At the HISS level, a Si dangling bond (backed by three N) with added SH near the interface of Si3N4 on the polar faces of GaN (1.0 Å into the amorphous Si3N4 from interface 2, the N face, (000-1), of GaN against Si3N4) (remark: one site in one model; the site was built around H, so may be tight; a lower structure may be missing; the passivant also bonds to other atoms; the passivant doesn't stay bonded at the defect; the defect moves or rebonds away from this site; not checked against measurements) shows a passivation reaction energy (negative if exothermic) exchanging atoms with orthorhombic S8 and H2 molecules (Fermi level at mid-gap of GaN) of -1.58 eV and a passivation reaction energy (negative if exothermic) from H2S, releasing 1/2 H2 (Fermi level at mid-gap of GaN) of -1.08 eV.